{"formula": "Ga4N3P", "sg": "I-42m", "case": "C substituting for N (site 2 of 2), 16.7% C", "xc": "r2SCAN", "lattice parameter a [Å]": 4.722, "c-axis length [Å]": 9.649, "average of the 4 shortest interatomic distances from the doping site [Å]": 2.001, "relative variation of the volume per atom [%]": 0.822}
{"formula": "NbSn₂S₆", "case": "nanosheet", "xc": "r2SCAN", "lattice parameter a [Å]": 6.365, "thickness d from the bottommost to the topmost atom [Å]": 2.850}
{"formula": "Sr2SnO4", "sg": "P42/ncm", "case": "As substituting for O (site 3 of 3), 1 in 16", "xc": "r2SCAN", "lattice parameter a [Å]": 5.837, "c-axis length [Å]": 12.88, "average distance from the dopant site to its nearest neighbor [Å]": 2.543, "relative variation of the volume per atom [%]": 5.327}
{"formula": "Ti₄MnCu", "sg": "P4/mmm, No. 123", "case": "point defect Hf_Ti (13-fold site), 1 in 16", "xc": "r2SCAN", "lattice parameter a [Å]": 2.991, "c-axis length [Å]": 10.07, "average of the 13 shortest interatomic distances from the doping site [Å]": 2.844, "relative variation of the volume per atom [%]": 1.435}
{"formula": "LaCu₄Ga", "sg": "F-43m, No. 216", "case": "point defect Zn_Cu, 1 in 16", "xc": "r2SCAN", "lattice parameter a [Å]": 7.254, "average of the 6 shortest interatomic distances from the doping site [Å]": 2.565, "relative variation of the volume per atom [%]": 0.856}
{"formula": "Pt8Ga", "sg": "I4/mmm", "case": "Ir substituting for Pt (next to 2 Ga and 10 Pt), 1 in 24", "xc": "r2SCAN", "lattice parameter a [Å]": 8.302, "c-axis length [Å]": 3.940, "average of the 12 shortest interatomic distances from the doping site [Å]": 2.753, "relative variation of the volume per atom [%]": -0.245}
{"formula": "Ba2Ir3AgSn4", "sg": "C222", "case": "Bi substituting for Sn (site 1 of 3), 1 in 12", "xc": "r2SCAN", "lattice parameter a [Å]": 6.744, "length of lattice vector b [Å]": 6.716, "c-axis length [Å]": 10.69, "average of the 4 shortest interatomic distances from the doping site [Å]": 2.770, "relative variation of the volume per atom [%]": 0.621}
{"formula": "D0c Pt₃Al", "case": "point defect Ta_Al, 1 in 8", "xc": "r2SCAN", "lattice parameter a [Å]": 5.508, "c-axis length [Å]": 7.832, "average of the 12 shortest interatomic distances from the doping site [Å]": 2.762, "relative variation of the volume per atom [%]": 0.659}
{"formula": "La2FeAlO6", "sg": "C2/m", "case": "Mn substituting for Fe, 1 in 4", "xc": "HSE06", "remark": "not the ground state", "lattice parameter a [Å]": 9.385, "length of lattice vector b [Å]": 5.451, "c-axis length [Å]": 5.502, "average of the 6 shortest interatomic distances from the doping site [Å]": 1.994, "relative variation of the volume per atom [%]": -0.085}
{"formula": "Sn₂Ge₃Si₇", "sg": "Cm, No. 8", "case": "point defect As_Ge (next to 2 Ge and 2 Si), 1 in 9", "xc": "r2SCAN", "lattice parameter a [Å]": 13.27, "length of lattice vector b [Å]": 4.029, "c-axis length [Å]": 11.40, "average of the 4 shortest interatomic distances from the doping site [Å]": 2.481, "relative variation of the volume per atom [%]": 0.143}
{"formula": "4H-metallic silver", "case": "point defect Lu_Ag (site 2 of 2), 1 in 36", "xc": "r2SCAN", "lattice parameter a [Å]": 2.917, "c-axis length [Å]": 9.517, "average of the 12 shortest interatomic distances from the doping site [Å]": 2.953, "relative variation of the volume per atom [%]": 1.231}
{"formula": "monoclinic indium orthovanadate", "sg": "C2/m, No. 12", "case": "point defect Nb_In (site 2 of 2), 1 in 4", "xc": "r2SCAN", "lattice parameter a [Å]": 10.27, "length of lattice vector b [Å]": 9.460, "c-axis length [Å]": 7.051, "average of the 6 shortest interatomic distances from the doping site [Å]": 2.040, "relative variation of the volume per atom [%]": -0.892}